Simulation summary

SbB2P3 [Cmcm] / PET-OMat-S (machine-learned potential) / V/N 19.7 Å3/atom
Ca4BiNbS8 [C2/m] / GGA-PBE / V/N 25.6 Å3/atom
ordered Al0.75Ga0.25P [Cm], ε_[010] = +2.4%, uniaxial / GGA-PBEsol / V/N 20.6 Å3/atom
IrBi2 [P21/c] / SevenNet-l3i5 (machine-learned potential) / V/N 25.7 Å3/atom